| Compound | Symmetry | Method | Result |
|---|---|---|---|
| Al3F12Fr2Li | R-3m | r2SCAN | ab-plane hole mass 16 m0; c-axis hole effective mass 34 m0 |
| Al2H4O9Si2 | Cc | r2SCAN+rVV10 | hole effective mass at 2° from the a axis 9.0 m0; b-axis hole mass mh,b 21 m0 |